Task: estimate the r²SCAN result for trigonal Be4Ga2Ge2Si3Th5 in P3m1.
Answer: volume per atom 20.1 Å^3/atom